Computed values

r²SCAN gives zirconium at the titanium position in L12 Pt3Ti (12.5% Zr-doped) a lattice parameter along the a axis of 3.934 Å, a mean dopant–neighbour distance over the 12 closest atoms of 2.818 Å and a relative change in mean atomic volume of 1.035 %.